Ni6GeAs (space group P4/mmm, No. 123) | r²SCAN | average Bader volume of Ni 10.4 Å3 | average Bader volume of Ge 12.4 Å3 | average Bader volume of As 13.8 Å3
ErAgSi (space group P-62m) | r²SCAN | imaginary part of the dielectric constant due to interband transitions at 0.5 eV 23 | imaginary part of the dielectric constant due to interband transitions at 0.75 eV 15 | imaginary part of the dielectric constant due to interband transitions at 1 eV 18 | imaginary part of the dielectric constant due to interband transitions at 1.25 eV 25 | imaginary part of the dielectric constant due to interband transitions at 1.5 eV 22 | imaginary part of the dielectric constant due to interband transitions at 2 eV 17
Y2ScB6 (space group Pbam) | r²SCAN | volume-specific absorption cross-section σ_abs/V of a small sphere in H₂O (400–700 nm) 15 μm²/μm³ | volume-specific absorption cross-section σ_abs/V of a small sphere in H₂O (700–1350 nm) 7.3 μm²/μm³
MgPdZnIn (space group Pmmm, No. 47) | r²SCAN | E_f -0.4 eV per atom
ordered Hg0.5Cd0.5Se (space group P-4m2, No. 115) | r2SCAN+rVV10 | E_f -0.5 eV per atom
La2Rh3PdGe4 (space group P-4m2) | r²SCAN | La 5d partial density of states at the Fermi level per eV per La atom 0.74 | La 4f partial density of states at the Fermi level per eV per La atom 0.081 | Rh 4d partial density of states at the Fermi level per eV per Rh atom 0.67 | Pd 4d partial density of states at the Fermi level per eV per Pd atom 0.51 | Ge 4s partial density of states at the Fermi level per eV per Ge atom 0.041 | Ge 4p partial density of states at the Fermi level per eV per Ge atom 0.48
La2CuP2O (space group C2/m, No. 12) | HSE | calculated energy band gap 0.3 eV
Cs4PbNp3O12 (space group Im-3m, No. 229) | r²SCAN | total magnetic moment per atom 0.0 μB per atom
Ca8MgAu2 (space group C2/m, No. 12) | r²SCAN | C44 9.9 GPa | C55 17.3 GPa | C66 1.1 GPa | C15 -3.5 GPa | C25 -2.3 GPa | C35 1.4 GPa
La2NbIr3Ge4 (space group P-4m2, No. 115) | r²SCAN | plasma energy ħω_p 3.37 eV | rms band velocity at the Fermi level 3.52 ×10⁵ m/s | ρ0λ product 17.4 ×10⁻¹⁶ Ω m² | smallest principal plasma frequency 2.22 eV | maximum plasma frequency 3.82 eV | resistivity scaling figure of merit ρλ for the best axis 14.5 ×10⁻¹⁶ Ω m²
KGaUBr6 (space group P-31c) | r2SCAN+U | magnetisation μ0M 0.067 T
ZnGa14Al (space group P4/mmm, No. 123) | r²SCAN | E_f 0.1 eV per atom
KYBeF6 (space group P21/m, No. 11) | r²SCAN | B/G ratio 1.96 | longitudinal wave speed cL 5.01 km s⁻¹ | transverse elastic wave velocity vt 2.76 km s⁻¹ | mean sound speed 3.08 km s⁻¹ | Debye characteristic temperature 389 K | minimal lattice thermal conductivity (k_min) 1.1 W m⁻¹ K⁻¹
V4GaSiC2 (space group P-6m2, No. 187) | r²SCAN (remark: metallic, and in good metals electrons carry most of the heat) | B/G ratio 1.55 | longitudinal wave speed cL 8.00 km s⁻¹ | transverse elastic wave velocity vt 4.71 km s⁻¹ | mean sound speed 5.22 km s⁻¹ | Debye characteristic temperature 689 K | minimal lattice thermal conductivity (k_min) 1.9 W m⁻¹ K⁻¹
MgV4O10 (space group Pm, No. 6) | r2SCAN+U | band gap pressure coefficient 11.8 meV/GPa | calculated band-gap deformation potential dE_g/d ln V -0.88 eV | calculated dE_g^dir/d ln V -0.73 eV | normalized volume derivative of the magnetic moment, (V/M)(dM/dV) 0.13 | B 75.1 GPa
C12H14O4S3 (space group P-1, No. 2) | HSE | calculated energy band gap 3.4 eV